Simulation summary

| Formula | Space group | Case | Functional | Remark | Result | experiment |
|---|---|---|---|---|---|---|
| Ag3Ni2 | #139 | - | DFT-r2SCAN | - | density 10.06 g/cc; average nearest-neighbor distance 2.586 Å; a-axis length 2.824 Å; c 18.26 Å; average distance from the Ag site to its 12 nearest neighbors 2.838 Å | - |
| InCd2CuSe4 | #121 | - | DFT-PBEsol | - | density 5.707 g/cc; average nearest-neighbor distance 2.489 Å; a-axis length 5.914 Å; c 11.97 Å; average distance from the Cu site to its 4 nearest neighbors 2.403 Å | - |
| GaMnInCl6 | #149 | - | DFT-PBEsol | - | density 3.141 g/cc; average nearest-neighbor distance 2.472 Å; a-axis length 6.324 Å; c 6.902 Å; average distance from the Cl site to its 2 nearest neighbors 2.434 Å | - |
| RhCoCuF6 | #149 | - | DFT-r2SCAN | doubtful: the run may have ended in a false, metastable or unconverged electronic or spin state | density 5.308 g/cc; average nearest-neighbor distance 2.039 Å; a-axis length 5.244 Å; c 4.458 Å; average distance from the Cu site to its 6 nearest neighbors 2.119 Å | - |
| Co3Nb2 | #139 | - | DFT-r2SCAN | doubtful: a missing or small moment may come from starting with too little spin, or none | density 9.077 g/cc; average nearest-neighbor distance 2.538 Å; a-axis length 3.135 Å; c 13.50 Å; average distance from the Co site to its 14 nearest neighbors 2.760 Å | - |
| SnCd3Se4 | Pmmm | - | DFT-r2SCAN | - | density 6.680 g/cc; average nearest-neighbor distance 2.852 Å | - |
| ZnRh5Co4 | #123 | - | DFT-r2SCAN | - | density 10.51 g/cc; average nearest-neighbor distance 2.571 Å; a-axis length 2.742 Å; c 17.15 Å; average distance from the Co site to its 8 nearest neighbors 2.578 Å | - |
| AuRhV | #107 | - | DFT-r2SCAN | doubtful | density 13.00 g/cc; c 8.724 Å | - |
| Sr2LiAgIn4Pb2 | Amm2 | - | DFT-r2SCAN | - | density 6.994 g/cc; average nearest-neighbor distance 2.924 Å; a-axis length 6.638 Å; unit cell dimension b 6.603 Å; c 12.61 Å | - |
| In (indium metal) | #194 | - | DFT-r2SCAN | - | density 7.233 g/cc; average nearest-neighbor distance 3.299 Å; a-axis length 3.299 Å; c 11.19 Å; average distance from the In site to its 12 nearest neighbors 3.341 Å | In (face-centred tetragonal, I4/mmm): density 7.3 g/cm³ (293.2 K) |
| SnO (tin(II) oxide) | #62 | - | r²SCAN+rVV10 | - | density 5.849 g/cc; average nearest-neighbor distance 2.120 Å; a-axis length 11.76 Å; unit cell dimension b 3.327 Å; c 3.910 Å; average distance from the Sn site to its 3 nearest neighbors 2.134 Å | SnO (tetragonal, P4/nmm): density 6.446 g/cm³ (273 K) |
| cubic TiS2 | Fd-3m | -2% biaxial strain in the (110) plane | DFT-r2SCAN | - | density 3.243 g/cc; average nearest-neighbor distance 2.411 Å; shortest Ti–neighbor distance in the first coordination shell 2.408 Å; longest Ti–X distance (X = first-shell neighbor) 2.428 Å; strain perpendicular to the (110) plane 1.216 % | unstrained TiS2 (P-3m1): density 3.22 g/cm³ (293 K) |
| Ga2BN2Sb | P3m1 | - | r²SCAN+rVV10 | - | density 5.930 g/cc; average nearest-neighbor distance 1.931 Å; a-axis length 3.180 Å; c 19.19 Å; average distance from the Ga site to its first coordination shell 1.951 Å | - |
| Cu4NiU | #216 | - | DFT-r2SCAN | - | density 11.27 g/cc; average nearest-neighbor distance 2.555 Å; a-axis length 6.873 Å; average distance from the Ni site to its 16 nearest neighbors 2.879 Å | - |
| Sn4Cu2Au | #12 | - | DFT-r2SCAN | - | density 9.032 g/cc; average nearest-neighbor distance 2.742 Å; a-axis length 12.91 Å; unit cell dimension b 4.301 Å; c 5.513 Å; ∠(a, c) of the conventional cell 106.4 degrees | - |
| HfW2ZrC4 | #12 | - | DFT-r2SCAN | - | density 12.50 g/cc; average nearest-neighbor distance 2.218 Å; a-axis length 10.57 Å; unit cell dimension b 3.176 Å; c 5.506 Å; ∠(a, c) of the conventional cell 100.0 degrees | - |
| SnBa2OS3 | #71 | - | DFT-r2SCAN | - | density 4.930 g/cc; average nearest-neighbor distance 2.581 Å; a-axis length 4.220 Å; unit cell dimension b 5.042 Å; c 16.00 Å; average distance from the Sn site to its 2 nearest neighbors 2.110 Å | - |
| cubic Hf3N4 | I-43d | -3% biaxial strain in the (110) plane | DFT-HSE06 | - | density 13.50 g/cc; average nearest-neighbor distance 2.154 Å; shortest Hf–neighbor distance in the first coordination shell 2.140 Å; longest Hf–X distance (X = first-shell neighbor) 2.619 Å; strain perpendicular to the (110) plane 3.080 % | unstrained Hf3N4 (cubic (c-Hf3N4), I-43d): density 13.06 g/cm³ |
| BaSmGe2 | Cmcm | - | DFT-PBEsol | - | density 6.362 g/cc; average nearest-neighbor distance 2.921 Å; a-axis length 4.582 Å; unit cell dimension b 14.67 Å; c 6.726 Å; average distance from the Sm site to its 8 nearest neighbors 3.179 Å | - |
| Ti6IrPt | Pm-3 | - | DFT-r2SCAN | - | density 8.886 g/cc; average nearest-neighbor distance 2.577 Å; a-axis length 5.014 Å; average distance from the Pt site to its 12 nearest neighbors 2.804 Å | - |
| Nb2TaVPb4Sb4 | I4mm | - | DFT-r2SCAN | - | density 10.25 g/cc; average nearest-neighbor distance 2.879 Å; a-axis length 5.761 Å; c 16.93 Å; average distance from the Pb site to its 8 nearest neighbors 2.979 Å | - |
| Mn2Pd8Ga | C2/m | - | DFT-PBEsol | not the ground state | density 10.82 g/cc; average nearest-neighbor distance 2.641 Å; a-axis length 13.75 Å; unit cell dimension b 3.961 Å; c 6.011 Å; ∠(a, c) of the conventional cell 104.9 degrees | - |
| Cu3SbS4 | P-43m | -2% biaxial strain in the (110) plane | DFT-r2SCAN | - | density 4.383 g/cc; average nearest-neighbor distance 2.391 Å; longest S–X distance (X = first-shell neighbor) 2.444 Å; strain perpendicular to the (110) plane 1.202 % | unstrained Cu3SbS4 (famatinite, I-42m): density 4.69 g/cm³ (299 K, X-ray cell volume) |
| Sr2SnO4 (distrontium stannate) | #14 | - | DFT-HSE06 | - | density 5.123 g/cc; average nearest-neighbor distance 2.096 Å; a-axis length 6.120 Å; unit cell dimension b 7.468 Å; c 11.25 Å; ∠(a, c) of the conventional cell 115.5 degrees | - |
| PtAgF6 | P-31c | - | DFT-r2SCAN | - | density 6.416 g/cc; average nearest-neighbor distance 1.978 Å; a-axis length 5.038 Å; c 9.818 Å; min. NN distance for Pt 1.936 Å | - |
| PtSnS2Te2 | #10 | - | r²SCAN+D3(BJ) | - | density 6.811 g/cc; average nearest-neighbor distance 2.532 Å; a-axis length 6.145 Å; unit cell dimension b 3.853 Å; c 6.572 Å; ∠(a, c) of the conventional cell 97.20 degrees | - |
| AlAuGeSe4 | #82 | - | DFT-HSE06 | - | density 5.798 g/cc; average nearest-neighbor distance 2.419 Å; a-axis length 5.748 Å; c 10.62 Å; average distance from the Ge site to its 4 nearest neighbors 2.381 Å | - |
| MgCdS2 | #122 | - | DFT-HSE06 | - | density 3.472 g/cc; average nearest-neighbor distance 2.474 Å; a-axis length 5.766 Å; c 11.56 Å; average distance from the Cd site to its 4 nearest neighbors 2.551 Å | - |
| ZnRh7 | #225 | - | DFT-r2SCAN | - | density 11.94 g/cc; average nearest-neighbor distance 2.683 Å; a-axis length 7.589 Å; average distance from the Zn site to its 12 nearest neighbors 2.683 Å | - |
| Hf3ZrIn2C2 | P-3m1 | P-3m1 order with 17% unlike pairs | DFT-r2SCAN | - | density 10.30 g/cc; average nearest-neighbor distance 2.486 Å; a-axis length 3.322 Å; c 29.70 Å | - |
| Pd3Co7Fe2 | #8 | - | DFT-PBEsol | - | density 9.929 g/cc; average nearest-neighbor distance 2.441 Å; a-axis length 13.21 Å; unit cell dimension b 2.586 Å; c 8.261 Å; ∠(a, c) of the conventional cell 90.08 degrees | - |
| BiCa2NaO5 | #71 | - | DFT-HSE06 | - | density 4.807 g/cc; average nearest-neighbor distance 2.196 Å; a-axis length 4.112 Å; unit cell dimension b 5.915 Å; c 11.14 Å; average distance from the Na site to its 10 nearest neighbors 3.012 Å | - |